Computed values

At the r²SCAN level, Au2RhHf (space group Cmcm, orthorhombic) shows a field gradient Vzz (Au) of 14.7 ×10²¹ V/m², a field gradient's asymmetry (Au) of 0.15, a quadrupole coupling size (Au) of 194 MHz and a highest NQR line (Au) of 97.5 MHz.
According to r²SCAN, ZnPt2Co (space group P4/mmm, tetragonal) has a states at Fermi level with spin-orbit coupling of 0.35 per eV per atom.
At the r2SCAN with HSE06 band edges level, the Sc_i defect in yttrium orthoscandate (YScO3) (space group P6_3cm, hexagonal) shows a unpaired electrons (charge +1) of 2.
According to r2SCAN + SOC, CoCu3S4 (space group I-42m, tetragonal) has a magnetic anisotropy constant of -0.15 MJ/m³ and a magnetic anisotropy energy of -0.13 meV per magnetic atom.
At the r2SCAN+rVV10 level, La4SbP2 (space group Cmcm, orthorhombic) shows a plasma frequency of 1.88 eV, a rms Fermi velocity of 2.59 ×10⁵ m/s, a resistivity times mean free path of 38.3 ×10⁻¹⁶ Ω m², a lowest plasma frequency of 1.11 eV, a highest plasma frequency of 2.33 eV and a resistivity times mean free path along best axis of 25.4 ×10⁻¹⁶ Ω m².
According to r²SCAN, CoHfSc2 (space group Cmcm, orthorhombic) has a Curie Weiss temperature of 89 K.
According to r2SCAN+rVV10 with HSE06 band edges, the cubic BeSe(110)/trigonal GeO2(10-10) heterojunction has a valence offset (film less substrate) of 3.23 eV and a conduction offset (film less substrate) of 1.13 eV.
At the r²SCAN level, silver bismuth tungstate (AgBiW2O8) (space group I-4, tetragonal) shows a rms displacement along one axis at 298 K (Ag) of 0.111 Å, a rms displacement along one axis at 298 K (Bi) of 0.096 Å, a rms displacement along one axis at 298 K (W) of 0.088 Å and a rms displacement along one axis at 298 K (O) of 0.113 Å.
According to r2SCAN+rVV10 with HSE06 band edges, the scheelite-type SrZnF4(112)/orthorhombic Cd2GeAs4(001) heterojunction has a valence offset (film less substrate) of -5.69 eV and a conduction offset (film less substrate) of 1.23 eV.
According to r2SCAN+U, Na3NiF6 (space group P21/c) has a magnetisation of 0.098 T.
At the r2SCAN+rVV10 level, K3NpSb3Se8 (space group R-3m) shows a mean Bader charge (K) of 0.80 e, a mean Bader charge (Np) of 1.87 e, a mean Bader charge (Sb) of 1.09 e and a mean Bader charge (Se) of -0.94 e.
According to r2SCAN + SOC, Hf4FeCu (space group P4/mmm) has an orbital moments (spins along c, Fe) of 0.007 μB and an orbital moments (spins along a, Fe) of 0.019 μB.
At the r2SCAN with HSE06 band edges level, the V_Hf defect in Hf4CaSr3O12 (space group Pm, monoclinic) (Wyckoff position 2c at (0.49, 0.25, 0.97), growth conditions giving the defect its lowest formation energy) shows a formation energy with Fermi level at valence band top (charge +3) of 2.81 eV.
According to r2SCAN + SOC, PtRh3Fe4 (space group Pmma, orthorhombic) has an orbital moments (spins along b, Pt) of 0.113 μB and an orbital moments (spins along a, Pt) of 0.116 μB.
At the HSE06 + SOC level, holes in the valence band of MoW3Se4S4 (space group P3m1, trigonal) shows a highest power factor over relaxation time (300 K) of 2.6 ×10¹⁰ W/(m K² s), a highest power factor over relaxation time (600 K) of 8.2 ×10¹⁰ W/(m K² s) and a highest power factor over relaxation time (900 K) of 18 ×10¹⁰ W/(m K² s).
According to r²SCAN, AuPtBa3 (space group C2/m, monoclinic) has a field gradient Vzz (Pt) of -8.12 ×10²¹ V/m², a field gradient's asymmetry (Pt) of 0.35, a field gradient Vzz (Au) of -5.91 ×10²¹ V/m², a field gradient's asymmetry (Au) of 0.02, a quadrupole coupling size (Au) of 78.1 MHz and a highest NQR line (Au) of 39.1 MHz.
At the r2SCAN+U level, Sn2Eu5As6 (space group Pbam, orthorhombic) shows a Curie Weiss temperature of -1.8 K.
At the r2SCAN with HSE06 band edges level, the Mo_Lu defect in Na2LuMoO8P (space group Ibca, orthorhombic) (under the most favorable growth conditions for the defect) shows a formation energy with Fermi level at valence band top (charge -1) of 6.77 eV.
At the r2SCAN+rVV10 level, the cubic InAs(100)/tetragonal ZnSnAs2(100) heterojunction, fit 3 (remark: not checked against measurements) shows a valence offset (film less substrate) of -0.15 eV and a conduction offset (film less substrate) of -0.39 eV.
According to r2SCAN + SOC, MnZnO2 (space group Pna2_1, orthorhombic) has a magnetic anisotropy constant of 0.0051 MJ/m³ and a magnetic anisotropy energy of 0.0016 meV per magnetic atom.
According to r²SCAN, AuCeN (space group P4/nmm, tetragonal) has a field gradient Vzz (Au) of 13.2 ×10²¹ V/m², a field gradient's asymmetry (Au) of 0.00, a quadrupole coupling size (Au) of 174 MHz and a highest NQR line (Au) of 87.2 MHz.
According to r²SCAN, CdCsP3O9 (space group Pnma, orthorhombic) (300 K) has a lattice thermal conductivity of 0.89 W/(m K), an isotopically pure lattice thermal conductivity of 0.89 W/(m K), a lattice thermal conductivity in 100 nm grains of 0.80 W/(m K), a lattice thermal diffusivity of 0.53 mm²/s and a heat capacity weighted anharmonic linewidth percent of frequency of 3.5.
According to r2SCAN+rVV10, Ti(0001) on Nb2C(0001) (remark: this method failed its lab check) has a contact angle of 0 degrees.
According to HSE06 + SOC, free carriers (electrons) in scandium oxide chloride (ScOCl) (space group Pmmn, orthorhombic) has a Seebeck coefficient at 600 K (doping 1e+18 per cm³) of -783 μV/K, a Seebeck coefficient at 600 K (doping 1e+19 per cm³) of -584 μV/K, a Seebeck coefficient at 600 K (doping 1e+20 per cm³) of -387 μV/K and a Seebeck coefficient at 600 K (doping 1e+21 per cm³) of -196 μV/K.
At the r2SCAN+U level, GeMoO4 (space group I4_1md, tetragonal) shows a rms displacement along one axis at 0 K (Ge) of 0.033 Å, a rms displacement along one axis at 0 K (Mo) of 0.030 Å and a rms displacement along one axis at 0 K (O) of 0.051 Å.
At the r²SCAN level, osmium-189 Mössbauer spectra of OsAc2O6 (space group P2_1/c, monoclinic) shows a quadrupole coupling (Os) of -10.35 mm/s, a field gradient Vzz (Os) of -14.5 ×10²¹ V/m² and a field gradient's asymmetry (Os) of 0.89.
At the r²SCAN level, BiCs2F6 (space group Fm-3m, cubic) shows a nearest neighbours (Bi–F) of 2.13 Å and a nearest neighbours (Cs–F) of 3.30 Å.
At the r²SCAN level, SnSb3P4O16 (space group Pm, monoclinic) shows an electron density of states mass of 10 m_e, an effective density of conduction states at 300 K of 8e+20 per cm³, a distance to the next conduction band of its spin of 2.75 eV, a hole mass of 6.0 m_e, a hole density of states mass of 10 m_e and an effective density of valence states at 300 K of 8.4e+20 per cm³.
According to r²SCAN, KAgCO3 (space group Ibca) (at 300 K) has a frequency below which heat is carried in 100 nm grains (90%) of 142 cm-1.
According to r2SCAN with HSE06 band edges, the Ge_i defect in high-temperature barium metagermanate (under the most favorable growth conditions for the defect) has a formation energy with Fermi level at valence band top (charge +1) of 0.09 eV.
At the r²SCAN level, AuPdNb2 (space group P4/mmm, tetragonal) shows a field gradient's asymmetry (Nb) of 0.57.
According to r2SCAN with HSE06 band edges, the V_Mo defect in double perovskite MoZnSr2O6 (space group I4/m, tetragonal) has a unpaired electrons (charge +2) of 2.